hydroxylated anatase TiO2(001), with 4.7 terminal OH per nm², reaction O-H* + Ti(C5Me5)(OMe)3 → O-Ti(C5Me5)(OMe)2* + MeOH (first ligand exchange), 1.28 nm² cell by r2SCAN+rVV10 → R(H-O) in the transition-state geometry, new bond 1.35 Å, R(Ti-O) in the transition-state geometry, new bond 2.62 Å, TS bond length of the O–H bond that is cleaved 1.10 Å, TS bond length of the Ti–O bond that is cleaved 1.95 Å, minimum possible magnitude of the imaginary frequency at the saddle point 59 cm-1